{"formula": "KMnTaCl7", "sg": "P42/mmc, No. 131", "xc": "r2SCAN+rVV10", "crystal density [g/cc]": 3.53, "formation energy ΔE_cp relative to the most competing phases [meV/atom]": 58, "cohesive energy E_c [eV atom⁻¹]": 3.94}